First-principles data

LaCN2Br [P21/m]
functional: HSE
calculated VBM–CBM gap: 4.58 eV

Mg$_{3}$Au$_{2}$Ag [#123], in the unit cell of Mg$_{3}$Ir$_{2}$Ag
functional: GGA-PBEsol
calculated VBM–CBM gap: 0.00 eV

LiGeP$_{2}$ [#122]
functional: HSE
calculated VBM–CBM gap: 0.00 eV

RhCuTe$_{4}$ [#10], ε_[100] = -1.6%, uniaxial
functional: HSEsol
calculated VBM–CBM gap: 0.00 eV